Relaxed structures from a DFT study of Mo on Bi's site in BiSbTe3 (P2/m)

They can include metastable forms and reference structures, such as a clean host or a free molecule. Learned potentials proposed many of the starting structures, and made any amorphous part.

A periodic cell (Bi9MoSb10Te30, charge +3), relaxed in r2SCAN+rVV10 with forces of up to 0.24 eV/Å left:
50
Lattice="-7.5259 8.6777 0.0044 5.0161 4.3389 10.3884 2.5098 8.6777 -10.3928" pbc="T T T"
Sb 1.27 10.805 -8.384
Bi -2.511 13.012 -8.396
Te -3.681 15.447 -6.9
Te 0.086 8.665 -6.686
Te 0.11 12.973 -6.728
Te -1.206 10.847 -3.754
Te -1.208 15.152 -3.759
Te -1.212 6.517 -3.747
Te 2.464 8.679 -3.742
Te -5.118 12.991 -3.655
Te 2.469 13.039 -3.704
Bi 5.001 12.967 -2.071
Sb 1.247 6.515 -1.978
Bi -2.475 8.674 -2.037
Sb -6.266 10.801 -2.019
Sb 1.25 10.812 -2.011
Bi -2.489 13.023 -2.041
Sb 1.229 15.181 -1.958
Bi -2.5 17.35 -2.036
Te -0.007 4.381 0.026
Te 3.767 6.503 0.032
Te 0.002 8.689 0.004
Te 3.77 10.86 0.018
Te -0.005 12.969 0.035
Te 3.767 15.175 0.049
Te 0.003 17.354 0.008
Te -3.906 6.686 0.143
Te -7.306 8.676 0.224
Te -3.87 10.649 0.176
Sb -1.258 6.444 1.93
Mo -5.033 8.673 1.881
Bi 2.571 4.356 2.008
Bi 2.472 8.685 2.045
Sb -1.249 10.902 1.986
Sb 6.253 10.861 1.991
Sb -1.226 15.233 2.03
Bi 2.475 13.026 2.07
Te -2.781 8.659 3.413
Te 1.378 1.908 3.502
Te 1.163 6.482 3.723
Te 5.118 8.716 3.711
Te -2.425 13.016 3.722
Te 1.135 10.826 3.771
Te 1.216 15.227 3.776
Te -3.7 10.82 6.605
Te 3.817 6.538 6.653
Te -0.116 8.677 6.72
Te -0.079 13.05 6.675
Sb -1.26 10.838 8.35
Bi 2.548 8.673 8.37

A periodic cell (Bi9MoSb10Te30, charge +1, atomic moments summing to 1.9 μB), relaxed in r2SCAN+rVV10:
50
Lattice="-7.5259 8.6777 0.0044 5.0161 4.3389 10.3884 2.5098 8.6777 -10.3928" pbc="T T T"
Sb 1.308 10.824 -8.394
Bi -2.509 13.045 -8.362
Te -3.692 15.418 -6.897
Te 0.091 8.663 -6.699
Te 0.096 12.998 -6.701
Te -1.212 6.51 -3.751
Te -1.205 10.853 -3.765
Te 2.432 8.673 -3.709
Te -5.11 13.009 -3.671
Te 2.472 13.01 -3.697
Te -1.213 15.163 -3.737
Bi -2.494 13.022 -2.057
Bi 5.008 12.971 -2.069
Sb 1.247 6.497 -1.987
Bi -2.496 8.675 -2.035
Sb -6.288 10.835 -1.972
Sb 1.247 10.801 -1.999
Bi -2.502 17.334 -2.027
Sb 1.263 15.169 -1.936
Te -0.001 4.344 -0.005
Te 0.005 8.686 -0.003
Te 3.756 10.853 0.003
Te -0.006 12.999 0.012
Te -3.756 15.181 0.009
Te 3.762 15.176 -0.005
Te 0.011 17.341 -0.009
Te -3.856 6.656 0.112
Te -7.356 8.671 0.143
Te -3.847 10.696 0.138
Mo -5.022 8.675 1.825
Bi 2.505 4.328 2.04
Sb -1.273 6.491 2.003
Sb -1.263 10.879 2.018
Sb 6.277 10.878 1.997
Sb -1.232 15.217 2.015
Bi 2.47 8.675 2.052
Bi 2.48 13.036 2.053
Te -2.724 8.664 3.424
Te 1.356 1.931 3.533
Te 5.114 8.696 3.696
Te -2.428 13.01 3.712
Te 1.178 6.49 3.776
Te 1.168 10.832 3.774
Te 1.212 15.214 3.778
Te 3.8 6.537 6.641
Te -3.693 10.826 6.616
Te -0.093 8.686 6.727
Te -0.084 13.036 6.704
Bi 2.526 8.672 8.353
Sb -1.262 10.835 8.382

A periodic cell (Bi9MoSb10Te30, charge -1), relaxed in r2SCAN+rVV10 with forces of up to 0.15 eV/Å left:
50
Lattice="-7.5259 8.6777 0.0044 5.0161 4.3389 10.3884 2.5098 8.6777 -10.3928" pbc="T T T"
Sb 1.267 10.835 -8.387
Bi -2.506 13.016 -8.379
Te -3.658 15.425 -6.961
Te 0.076 8.67 -6.7
Te 0.082 13.004 -6.707
Te -1.221 6.519 -3.767
Te -1.232 10.848 -3.769
Te 2.437 8.698 -3.738
Te -5.12 13.043 -3.676
Te 2.5 12.973 -3.688
Te -1.239 15.143 -3.737
Bi -2.516 12.995 -2.06
Sb 1.231 6.511 -2.019
Bi -2.54 8.682 -2.027
Sb 1.273 10.811 -2.01
Bi 5.063 12.981 -2.037
Bi -2.488 17.309 -2.034
Sb -6.319 10.861 -1.912
Sb 1.278 15.139 -1.912
Te 0.012 4.32 -0.065
Te 3.76 6.529 -0.022
Te -0.024 8.681 -0.004
Te 3.726 10.848 -0.013
Te -0.003 13.012 -0.006
Te 3.748 15.179 -0.043
Te -0.008 17.315 -0.009
Te -3.877 6.693 0.138
Te -7.366 8.687 0.13
Te -3.871 10.659 0.143
Mo -5.042 8.678 1.931
Bi 2.514 4.354 2.023
Sb -1.273 6.488 1.975
Bi 2.448 8.683 2.018
Sb 6.263 10.879 2.017
Bi 2.466 13.027 2.011
Sb -1.241 15.22 1.975
Sb -1.276 10.877 2.058
Te 1.379 1.903 3.44
Te -2.792 8.626 3.363
Te 1.169 6.476 3.746
Te 5.097 8.688 3.677
Te -2.454 13.006 3.726
Te 1.169 10.838 3.763
Te 1.205 15.207 3.752
Te -3.701 10.838 6.606
Te 3.757 6.555 6.669
Te -0.111 8.695 6.709
Te -0.109 12.994 6.688
Bi 2.482 8.723 8.367
Sb -1.271 10.854 8.358

A periodic cell (Bi9MoSb10Te30, charge -1, atomic moments summing to 2 μB), relaxed in r2SCAN+rVV10 with forces of up to 0.19 eV/Å left:
50
Lattice="-7.5259 8.6777 0.0044 5.0161 4.3389 10.3884 2.5098 8.6777 -10.3928" pbc="T T T"
Sb 1.31 10.84 -8.41
Bi -2.504 13.046 -8.363
Te -3.653 15.433 -6.868
Te 0.106 8.665 -6.704
Te 0.127 13 -6.712
Te -1.212 6.5 -3.757
Te -1.201 10.851 -3.762
Te 2.456 8.69 -3.69
Te 2.47 12.998 -3.692
Te -5.09 13.053 -3.671
Te -1.197 15.158 -3.712
Sb 1.251 6.498 -1.978
Bi -2.491 8.681 -2.04
Sb -6.297 10.843 -1.956
Sb 1.278 10.814 -1.978
Bi -2.478 13.017 -2.039
Bi 5.002 12.994 -2.029
Bi -2.491 17.339 -1.995
Sb 1.256 15.166 -1.899
Te -0.003 4.335 -0.03
Te -0.004 8.684 0.004
Te 3.755 10.844 0.013
Te 0.007 13.007 0.019
Te -3.758 15.18 0.008
Te 3.775 15.179 0.008
Te 0.014 17.336 0.013
Te -3.845 6.633 0.077
Te -7.383 8.678 0.091
Te -3.846 10.719 0.091
Mo -5.013 8.677 1.786
Sb -1.276 6.497 1.944
Bi 2.496 4.328 2.022
Sb -1.289 10.844 2.005
Sb 6.304 10.874 2.001
Bi 2.484 13.026 2.049
Sb -1.236 15.2 2.002
Bi 2.47 8.672 2.055
Te 1.366 1.941 3.528
Te -2.736 8.647 3.457
Te 5.128 8.68 3.688
Te -2.446 12.992 3.7
Te 1.157 6.491 3.759
Te 1.166 10.828 3.774
Te 1.216 15.222 3.778
Te 3.769 6.518 6.648
Te -3.71 10.824 6.649
Te -0.14 8.682 6.718
Te -0.102 13.029 6.71
Bi 2.494 8.673 8.334
Sb -1.29 10.85 8.403

A periodic cell (Bi9MoSb10Te30, charge -3), relaxed in r2SCAN+rVV10 with forces of up to 0.13 eV/Å left:
50
Lattice="-7.5259 8.6777 0.0044 5.0161 4.3389 10.3884 2.5098 8.6777 -10.3928" pbc="T T T"
Sb 1.284 10.847 -8.365
Bi -2.585 13.036 -8.273
Te -3.598 15.47 -6.849
Te 0.114 8.671 -6.682
Te 0.114 12.995 -6.705
Te -1.264 6.49 -3.782
Te -1.178 10.87 -3.775
Te 2.441 8.72 -3.724
Te 2.521 13 -3.693
Te -5.075 13.115 -3.719
Te -1.205 15.159 -3.715
Sb 1.254 6.472 -2.056
Bi -2.489 12.97 -2.075
Bi -2.548 8.65 -2.018
Sb 1.305 10.813 -1.995
Bi 5.032 13.002 -1.986
Bi -2.482 17.279 -1.983
Sb -6.309 10.82 -1.89
Sb 1.298 15.152 -1.88
Te -0.003 4.317 -0.083
Te 3.758 6.521 -0.036
Te -0.02 8.703 -0.004
Te 3.769 10.829 0.012
Te 0.009 13.023 0.003
Te 3.765 15.181 -0.015
Te 0.018 17.345 -0.014
Te -3.825 6.671 0.099
Te -7.333 8.703 0.077
Te -3.868 10.655 0.166
Sb -1.289 6.474 1.941
Mo -5.057 8.616 1.903
Sb -1.27 15.161 1.942
Bi 2.454 4.343 2.022
Bi 2.418 8.659 2.037
Sb -1.292 10.852 2
Bi 2.488 13.001 2.02
Sb 6.324 10.807 2.113
Te -2.815 8.613 3.347
Te 1.445 1.832 3.442
Te 5.109 8.664 3.684
Te -2.464 13.006 3.675
Te 1.154 6.485 3.765
Te 1.172 10.829 3.768
Te 1.205 15.178 3.765
Te -3.68 10.858 6.642
Te 3.776 6.528 6.69
Te -0.176 8.691 6.689
Te -0.108 13.015 6.71
Bi 2.441 8.693 8.36
Sb -1.311 10.842 8.39

A periodic cell (Bi9MoSb10Te30, charge -3, atomic moments summing to 2 μB), relaxed in r2SCAN+rVV10:
50
Lattice="-7.5259 8.6777 0.0044 5.0161 4.3389 10.3884 2.5098 8.6777 -10.3928" pbc="T T T"
Sb 1.293 10.869 -8.422
Bi -2.515 13.056 -8.369
Te -3.623 15.427 -6.868
Te 0.102 8.646 -6.717
Te 0.114 12.965 -6.736
Te -1.258 6.512 -3.783
Te 2.446 8.739 -3.678
Te -1.176 10.864 -3.75
Te -5.109 13.089 -3.66
Te -1.189 15.155 -3.693
Te 2.498 13.029 -3.64
Bi -2.495 8.679 -2.055
Sb 1.237 6.48 -1.997
Sb 1.305 10.793 -1.966
Bi -2.473 13.013 -2.033
Bi 5.04 12.986 -2.007
Bi -2.48 17.325 -2.004
Sb -6.3 10.846 -1.912
Sb 1.294 15.139 -1.843
Te -0.022 4.342 -0.045
Te 3.731 6.492 -0.015
Te -0.02 8.683 0.011
Te 3.781 10.837 0.029
Te -0.007 13.001 0.031
Te 3.797 15.192 0.019
Te 0.006 17.339 0.013
Te -3.836 6.629 0.069
Te -7.355 8.694 0.106
Te -3.848 10.697 0.101
Mo -4.995 8.657 1.808
Sb -1.283 6.509 1.946
Bi 2.485 4.305 2.012
Bi 2.451 8.676 2.04
Sb -1.28 10.864 1.995
Sb 6.315 10.889 2.015
Bi 2.494 13.034 2.036
Sb -1.255 15.206 1.977
Te -2.745 8.614 3.42
Te 1.406 1.913 3.507
Te 1.162 6.476 3.74
Te 5.116 8.67 3.66
Te -2.458 12.988 3.674
Te 1.162 10.827 3.757
Te 1.225 15.215 3.753
Te -3.713 10.82 6.647
Te 3.765 6.517 6.651
Te -0.117 13.056 6.732
Te -0.171 8.707 6.751
Bi 2.468 8.677 8.311
Sb -1.275 10.862 8.425

A periodic cell (Bi9MoSb10Te30, charge -2, atomic moments summing to 1.4 μB), relaxed in r2SCAN+rVV10 with forces of up to 0.10 eV/Å left:
50
Lattice="-7.5259 8.6777 0.0044 5.0161 4.3389 10.3884 2.5098 8.6777 -10.3928" pbc="T T T"
Sb 1.284 10.855 -8.412
Bi -2.519 13.054 -8.38
Te -3.651 15.419 -6.88
Te 0.092 8.653 -6.725
Te 0.092 12.969 -6.73
Te -1.24 6.522 -3.781
Te -1.2 10.866 -3.767
Te 2.433 8.72 -3.697
Te 2.486 13.008 -3.665
Te -5.113 13.081 -3.673
Te -1.2 15.155 -3.714
Bi -2.508 8.679 -2.056
Sb 1.233 6.498 -2.001
Sb 1.28 10.794 -1.981
Bi -2.486 13.014 -2.05
Bi 5.036 12.979 -2.03
Bi -2.485 17.318 -2.02
Sb -6.304 10.866 -1.929
Sb 1.29 15.127 -1.874
Te -0.015 4.336 -0.051
Te 3.742 6.499 -0.017
Te -0.029 8.683 0.008
Te 3.755 10.837 0.007
Te -0.012 13.001 0.016
Te 3.782 15.187 -0.006
Te 0.002 17.332 -0.009
Te -3.841 6.632 0.074
Te -7.373 8.69 0.09
Te -3.84 10.698 0.107
Mo -5.014 8.661 1.804
Bi 2.485 4.305 2.009
Sb -1.279 6.503 1.959
Bi 2.448 8.679 2.033
Sb -1.268 10.87 2.007
Sb 6.31 10.879 2
Bi 2.487 13.034 2.023
Sb -1.249 15.207 1.976
Te -2.761 8.608 3.404
Te 1.396 1.916 3.511
Te 1.16 6.475 3.74
Te 5.107 8.679 3.664
Te -2.454 12.998 3.68
Te 1.208 15.204 3.748
Te 1.169 10.832 3.757
Te 3.777 6.521 6.648
Te -3.7 10.82 6.636
Te -0.144 8.696 6.725
Te -0.11 13.042 6.706
Bi 2.476 8.68 8.321
Sb -1.258 10.854 8.383

A periodic cell (Bi9MoSb10Te30, charge -2, atomic moments summing to 2.6 μB), relaxed in r2SCAN+rVV10:
50
Lattice="-7.5259 8.6777 0.0044 5.0161 4.3389 10.3884 2.5098 8.6777 -10.3928" pbc="T T T"
Sb 1.307 10.847 -8.439
Bi -2.514 13.05 -8.368
Te -3.639 15.433 -6.889
Te 0.096 8.657 -6.73
Te 0.119 12.988 -6.742
Te -1.243 6.489 -3.769
Te -1.203 10.85 -3.762
Te 2.443 8.696 -3.678
Te -5.111 13.049 -3.66
Te 2.472 13.007 -3.677
Te -1.21 15.158 -3.705
Bi -2.499 8.683 -2.058
Sb 1.233 6.483 -1.986
Sb -6.307 10.839 -1.952
Sb 1.281 10.815 -1.981
Bi -2.483 13.018 -2.039
Bi 4.999 13.001 -2.031
Bi -2.507 17.346 -2.01
Sb 1.25 15.178 -1.889
Te -0.029 4.337 -0.043
Te 3.747 6.493 -0.006
Te -0.011 8.681 -0.008
Te 3.769 10.844 0.014
Te -0.011 12.998 0.012
Te 3.77 15.182 0.009
Te 0.002 17.338 0.009
Te -3.857 6.637 0.069
Te -7.372 8.679 0.096
Te -3.866 10.703 0.08
Mo -5.016 8.675 1.781
Sb -1.288 6.497 1.93
Bi 2.479 4.324 2.015
Bi 2.459 8.671 2.045
Sb -1.311 10.84 1.992
Sb 6.311 10.891 1.984
Bi 2.475 13.022 2.039
Sb -1.254 15.207 1.997
Te -2.737 8.654 3.418
Te 1.365 1.939 3.5
Te 1.156 6.489 3.736
Te 5.117 8.676 3.66
Te -2.469 12.984 3.676
Te 1.162 10.825 3.753
Te 1.224 15.221 3.759
Te 3.738 6.512 6.632
Te -3.74 10.825 6.64
Te -0.178 8.686 6.738
Te -0.118 13.038 6.718
Bi 2.462 8.674 8.304
Sb -1.313 10.869 8.418

A periodic cell (Bi9MoSb10Te30, atomic moments summing to 2.6 μB), relaxed in r2SCAN+rVV10:
50
Lattice="-7.5259 8.6777 0.0044 5.0161 4.3389 10.3884 2.5098 8.6777 -10.3928" pbc="T T T"
Sb 1.32 10.837 -8.4
Bi -2.505 13.049 -8.358
Te -3.678 15.419 -6.889
Te 0.105 8.662 -6.71
Te 0.106 13.003 -6.699
Te -1.216 10.848 -3.758
Te -1.213 6.507 -3.749
Te 2.434 8.676 -3.693
Te -5.099 13.043 -3.674
Te 2.474 12.995 -3.689
Te -1.21 15.151 -3.71
Sb 1.247 6.502 -1.984
Bi -2.504 8.674 -2.029
Sb 1.25 10.809 -1.988
Sb -6.295 10.854 -1.984
Bi -2.494 13.01 -2.035
Bi 5.012 12.977 -2.034
Bi -2.499 17.329 -2.005
Sb 1.265 15.159 -1.933
Te -0.007 4.337 -0.019
Te -0.001 8.686 0.003
Te 3.751 10.849 0.001
Te 0.004 13.007 0.006
Te -3.757 15.18 0.012
Te 3.765 15.177 -0.004
Te 0.018 17.334 -0.003
Te -3.857 6.65 0.107
Te -7.377 8.675 0.109
Te -3.843 10.708 0.124
Mo -5.029 8.681 1.795
Bi 2.49 4.329 2.035
Sb -1.278 6.507 1.994
Sb -1.268 10.854 2.008
Sb 6.308 10.875 1.993
Bi 2.487 13.032 2.047
Sb -1.234 15.203 2.012
Bi 2.481 8.68 2.059
Te -2.723 8.67 3.426
Te 1.356 1.943 3.529
Te 5.122 8.679 3.692
Te -2.442 13.001 3.698
Te 1.172 6.499 3.766
Te 1.183 10.834 3.774
Te 1.213 15.212 3.773
Te 3.786 6.527 6.646
Te -3.701 10.827 6.643
Te -0.107 8.677 6.714
Te -0.093 13.034 6.699
Bi 2.508 8.668 8.344
Sb -1.262 10.839 8.382

A periodic cell (Bi9MoSb10Te30, charge +2, atomic moments summing to 1.2 μB), relaxed in r2SCAN+rVV10:
50
Lattice="-7.5259 8.6777 0.0044 5.0161 4.3389 10.3884 2.5098 8.6777 -10.3928" pbc="T T T"
Sb 1.302 10.816 -8.382
Bi -2.524 13.033 -8.371
Te -3.696 15.414 -6.9
Te 0.08 8.667 -6.698
Te 0.103 12.972 -6.719
Te -1.202 6.523 -3.753
Te -1.209 10.854 -3.755
Te 2.44 8.679 -3.718
Te -5.122 13.003 -3.652
Te 2.473 13.019 -3.699
Te -1.208 15.156 -3.738
Bi 4.995 12.985 -2.061
Sb 1.252 6.521 -1.982
Bi -2.48 8.678 -2.024
Sb -6.274 10.813 -2.011
Sb 1.25 10.807 -2.002
Bi -2.493 13.021 -2.042
Bi -2.508 17.343 -2.031
Sb 1.244 15.169 -1.946
Te -0.01 4.365 0.022
Te 0.005 8.685 0.005
Te 3.764 10.856 0.008
Te 0 12.995 0.014
Te -3.756 15.189 0.013
Te 3.78 15.186 0.019
Te 0.007 17.345 0.006
Te -3.869 6.663 0.129
Te -3.858 10.685 0.144
Te -7.331 8.664 0.197
Mo -5.035 8.666 1.83
Bi 2.527 4.327 2.028
Sb -1.269 6.459 1.971
Sb -1.263 10.885 2.004
Sb 6.262 10.865 2.011
Sb -1.231 15.222 2.021
Bi 2.476 8.677 2.057
Bi 2.47 13.037 2.055
Te -2.757 8.667 3.404
Te 1.377 1.92 3.525
Te 5.106 8.688 3.705
Te -2.43 13.004 3.711
Te 1.166 6.487 3.752
Te 1.154 10.835 3.764
Te 1.207 15.213 3.778
Te 3.803 6.537 6.63
Te -3.69 10.839 6.623
Te -0.096 8.692 6.723
Te -0.07 13.044 6.687
Bi 2.547 8.674 8.346
Sb -1.245 10.835 8.35

A periodic cell (Bi19MoSb20Te60, charge +1, atomic moments summing to 1.8 μB), relaxed in r2SCAN+rVV10:
100
Lattice="10.0357 4.3389 -10.3972 -2.5098 13.0166 10.3928 12.5419 4.3389 10.384" pbc="T T T"
Te 11.369 6.241 -6.899
Te 7.598 4.322 -6.699
Te 13.873 6.51 -3.764
Te 9.971 4.342 -3.695
Te 6.313 6.463 -3.709
Te 9.973 8.669 -3.688
Bi 5.026 4.324 -2.001
Sb 8.782 6.489 -1.984
Sb 16.283 6.491 -1.977
Bi 12.547 8.664 -2.023
Sb 8.754 10.831 -1.986
Te 7.521 4.332 0.018
Te 3.758 6.493 0.016
Te 11.281 6.503 0.011
Te 7.527 8.671 0.004
Te 15.052 8.685 0.01
Te 11.283 10.847 -0.012
Te 18.823 10.854 0.011
Te 7.522 13.01 -0.014
Te 15.037 13.04 0.008
Te 3.678 2.015 0.132
Te 11.199 15.339 0.124
Te 7.705 17.363 0.131
Mo 10.025 17.341 1.796
Bi 2.5 4.314 2.032
Bi 10.02 4.331 2.047
Sb 6.281 6.51 2.005
Sb 13.812 6.508 1.991
Bi 2.493 8.669 2.046
Bi 10.021 8.685 2.036
Bi 17.547 8.669 2.036
Sb 13.803 10.837 2.003
Sb 21.347 10.825 1.98
Sb 6.287 10.851 1.994
Bi 10.019 13.029 2.019
Sb 6.294 15.206 1.989
Sb 13.776 15.173 1.987
Bi 17.552 13.024 2.051
Te 12.295 17.351 3.415
Te 8.845 15.418 3.487
Te 5.083 4.325 3.693
Te 16.24 6.498 3.748
Te 5.084 8.68 3.695
Te 12.61 8.664 3.69
Te 5.105 13.024 3.677
Te 12.602 13.012 3.687
Te 20.167 12.978 3.689
Te 1.181 6.487 3.769
Te 8.714 6.507 3.756
Te 16.235 10.835 3.75
Te 8.71 10.866 3.755
Te 16.2 15.194 3.752
Te 11.357 10.857 6.644
Te 11.35 15.197 6.634
Te 18.862 15.165 6.63
Te 3.828 6.541 6.686
Te 11.362 6.513 6.665
Te -0.082 8.704 6.73
Te 7.458 8.693 6.724
Te 14.991 8.672 6.729
Te 3.822 10.856 6.656
Te 7.463 13.045 6.702
Te 14.981 13.016 6.71
Te 3.824 15.189 6.66
Te 14.955 17.371 6.7
Te 7.48 4.365 6.755
Bi 10.047 4.331 8.373
Sb 13.784 6.512 8.401
Bi 2.515 8.674 8.363
Bi 10.047 8.692 8.377
Sb -1.264 10.846 8.413
Sb 13.777 10.846 8.413
Sb 6.259 10.871 8.406
Bi 2.521 13.019 8.371
Bi 10.045 13.023 8.357
Bi 17.556 13.004 8.38
Sb 6.267 15.183 8.407
Sb 13.773 15.182 8.39
Bi 17.558 17.335 8.358
Bi 10.043 17.355 8.352
Sb 6.281 6.537 8.452
Te 12.537 8.671 10.396
Te 8.777 10.853 10.397
Te 5.012 13.019 10.394
Te 12.537 13.01 10.396
Te 8.778 15.188 10.395
Te 16.297 15.177 10.388
Te 12.541 17.352 10.393
Te 16.302 19.52 10.378
Sb 11.308 10.845 12.389
Bi 7.502 13.022 12.418
Sb 3.742 15.19 12.372
Sb 11.295 15.184 12.386
Bi 15.044 17.358 12.416
Te 10.095 13.003 14.078
Te 6.171 15.168 14.146
Te 13.728 15.184 14.135
Te 10.105 17.347 14.081
Te 8.858 15.191 17.057
Te 12.479 17.363 17.103

A periodic cell (Bi19MoSb20Te60, charge +2, atomic moments summing to 1.2 μB), relaxed in r2SCAN+rVV10:
100
Lattice="10.0357 4.3389 -10.3972 -2.5098 13.0166 10.3928 12.5419 4.3389 10.384" pbc="T T T"
Te 11.369 6.227 -6.908
Te 7.59 4.314 -6.697
Te 13.874 6.503 -3.762
Te 9.961 4.332 -3.697
Te 6.307 6.456 -3.71
Te 9.967 8.669 -3.69
Bi 5.032 4.319 -2.002
Sb 8.783 6.493 -1.996
Sb 16.28 6.476 -1.979
Bi 12.548 8.662 -2.026
Sb 8.747 10.827 -1.98
Te 7.507 4.32 0.025
Te 3.757 6.486 0.021
Te 11.277 6.494 0.008
Te 7.519 8.662 0.004
Te 15.046 8.681 0.012
Te 11.283 10.839 -0.013
Te 18.824 10.845 0.015
Te 7.524 13.001 -0.009
Te 15.038 13.032 0.006
Te 3.663 1.995 0.14
Te 11.198 15.336 0.128
Te 7.725 17.347 0.162
Mo 10.023 17.341 1.786
Bi 2.498 4.317 2.039
Bi 10.026 4.327 2.042
Sb 6.28 6.505 2.009
Sb 13.807 6.502 1.989
Bi 10.022 8.675 2.035
Bi 17.535 8.662 2.038
Sb 6.29 10.838 1.984
Sb 13.794 10.833 2.005
Sb 21.335 10.815 1.987
Bi 10.017 13.014 2.018
Sb 6.281 15.193 1.996
Sb 13.78 15.155 1.98
Bi 2.494 8.662 2.053
Bi 17.55 13.014 2.054
Te 12.277 17.341 3.399
Te 8.848 15.42 3.471
Te 5.085 4.316 3.69
Te 5.089 8.677 3.697
Te 12.607 8.658 3.685
Te 5.106 13.021 3.667
Te 12.594 13.007 3.687
Te 20.177 12.959 3.691
Te 1.174 6.481 3.775
Te 8.722 6.497 3.758
Te 16.227 6.489 3.75
Te 16.228 10.827 3.751
Te 8.708 10.851 3.751
Te 16.198 15.183 3.751
Te 3.827 10.844 6.649
Te 11.353 10.853 6.648
Te 11.349 15.194 6.628
Te 18.859 15.158 6.63
Te 3.83 6.536 6.683
Te 11.372 6.507 6.673
Te -0.089 8.7 6.73
Te 7.472 8.681 6.728
Te 7.463 13.039 6.699
Te 14.972 12.991 6.708
Te 3.821 15.183 6.656
Te 14.961 17.365 6.697
Te 7.474 4.36 6.751
Te 14.976 8.636 6.753
Bi 10.035 17.345 8.35
Bi 10.032 4.324 8.366
Sb 13.78 6.495 8.408
Bi 2.515 8.667 8.365
Bi 10.052 8.692 8.386
Sb -1.267 10.833 8.411
Sb 13.765 10.839 8.428
Sb 6.266 10.86 8.401
Bi 2.523 13.004 8.361
Bi 10.041 13.023 8.351
Bi 17.544 13 8.376
Sb 6.26 15.167 8.407
Sb 13.773 15.173 8.384
Bi 17.554 17.327 8.36
Sb 6.281 6.528 8.45
Te 12.536 8.662 10.409
Te 8.776 10.847 10.395
Te 5.005 13.006 10.392
Te 12.54 12.998 10.396
Te 8.773 15.178 10.393
Te 16.293 15.17 10.389
Te 12.542 17.342 10.39
Te 16.308 19.517 10.387
Sb 11.307 10.842 12.389
Bi 7.501 13.007 12.408
Sb 3.744 15.192 12.361
Sb 11.287 15.173 12.385
Bi 15.03 17.349 12.416
Te 10.085 12.996 14.076
Te 6.153 15.155 14.127
Te 13.719 15.177 14.138
Te 10.097 17.334 14.081
Te 8.859 15.185 17.06
Te 12.465 17.358 17.105

A periodic cell (Bi19MoSb20Te60, atomic moments summing to 2.5 μB), relaxed in r2SCAN+rVV10:
100
Lattice="10.0357 4.3389 -10.3972 -2.5098 13.0166 10.3928 12.5419 4.3389 10.384" pbc="T T T"
Te 11.367 6.262 -6.886
Te 7.612 4.332 -6.704
Te 13.872 6.51 -3.753
Te 9.974 4.335 -3.691
Te 6.322 6.47 -3.734
Te 9.976 8.635 -3.695
Bi 5.034 4.335 -2.028
Sb 8.778 6.487 -1.977
Sb 16.294 6.495 -1.983
Bi 12.55 8.666 -2.022
Sb 8.766 10.825 -1.999
Te 7.516 4.332 0.006
Te 3.762 6.494 0.004
Te 11.281 6.502 0.011
Te 7.525 8.672 0.003
Te 15.053 8.681 0.01
Te 11.29 10.85 -0.008
Te 18.812 10.853 -0.003
Te 7.519 13.001 -0.023
Te 3.678 2.022 0.113
Te 11.205 15.33 0.102
Te 7.686 17.352 0.106
Mo 10.023 17.35 1.784
Bi 2.499 4.313 2.033
Bi 10.004 4.322 2.045
Sb 6.279 6.503 2.004
Sb 13.811 6.507 2
Bi 2.494 8.66 2.045
Bi 10.018 8.686 2.037
Bi 17.555 8.674 2.029
Sb 13.807 10.85 1.998
Sb 21.37 10.826 1.987
Sb 6.286 10.852 2.004
Bi 10.023 13.033 2.014
Bi 17.55 13.025 2.047
Sb 6.315 15.203 1.983
Sb 13.772 15.201 1.992
Te 12.309 17.355 3.447
Te 8.857 15.422 3.5
Te 5.079 4.336 3.699
Te 5.084 8.682 3.698
Te 12.608 8.685 3.693
Te 5.111 13.036 3.692
Te 12.599 13.031 3.687
Te 20.156 12.998 3.696
Te 1.181 6.483 3.77
Te 8.709 6.514 3.76
Te 16.242 6.508 3.754
Te 16.235 10.847 3.756
Te 8.712 10.876 3.759
Te 16.204 15.205 3.761
Te 11.359 6.501 6.648
Te 3.832 10.847 6.642
Te 11.358 10.846 6.637
Te 3.83 15.181 6.643
Te 11.355 15.188 6.632
Te 18.876 15.163 6.625
Te 7.481 4.342 6.729
Te 3.822 6.526 6.666
Te -0.066 8.675 6.717
Te 7.457 8.676 6.712
Te 14.985 8.662 6.71
Te 7.471 13.033 6.692
Te 14.981 13.006 6.698
Te 14.953 17.35 6.686
Bi 17.558 17.341 8.344
Bi 10.034 4.336 8.361
Sb 13.782 6.505 8.393
Bi 2.529 8.672 8.358
Bi 10.045 8.689 8.367
Sb -1.269 10.838 8.402
Sb 13.781 10.846 8.404
Sb 6.271 10.862 8.397
Bi 2.522 13.015 8.356
Bi 10.049 13.024 8.36
Bi 17.561 13.011 8.37
Sb 6.269 15.185 8.4
Sb 13.776 15.18 8.387
Bi 10.05 17.357 8.358
Sb 6.273 6.533 8.453
Te 5.022 8.691 10.395
Te 12.54 8.676 10.389
Te 8.776 10.848 10.395
Te 5.014 13.02 10.389
Te 12.541 13.009 10.396
Te 8.777 15.185 10.396
Te 16.3 15.177 10.389
Te 12.545 17.352 10.397
Te 16.304 19.52 10.38
Sb 11.3 10.838 12.4
Bi 7.497 13.016 12.431
Sb 3.735 15.169 12.384
Sb 11.296 15.179 12.396
Bi 15.052 17.354 12.426
Te 10.094 13.016 14.091
Te 13.731 15.184 14.147
Te 10.094 17.354 14.083
Te 6.167 15.168 14.157
Te 8.846 15.184 17.038
Te 12.471 17.349 17.085
